DFT results

a-In–Ga–Zn–O with cation ratio In:Ga:Zn = 5:1:6, In atom (bonded to 6 O at 2.03 to 2.35 Å), defect-free, quenched sample 5 by r2SCAN with semicore states (remark: such values missed their lab check, which had only other elements; a learned potential made the glass) => quadrupole coupling C_Q of ¹¹⁵In -225 MHz
4H-SiC (space group P6₃mc) with 1.56% of the Si atoms replaced by S (7.6×10²⁰ cm⁻³), periodic array of neutral dopants, site beside 4 C (hexagonal), at the undoped r2SCAN lattice, site symmetry m, no spin-orbit coupling by TASK on r2SCAN geometries (remark: not checked against measurements; another form is close in energy, and other methods may prefer it) => shift on doping of the lowest level into which the conduction band edge splits -0.169 eV, spectral weight of the lowest level into which the conduction band edge splits 14 %, shift on doping of the second-lowest level into which the conduction band edge splits -0.028 eV, spectral weight of the second-lowest level into which the conduction band edge splits 31 %, shift on doping of the third-lowest level into which the conduction band edge splits 0.025 eV, spectral weight of the third-lowest level into which the conduction band edge splits 20 %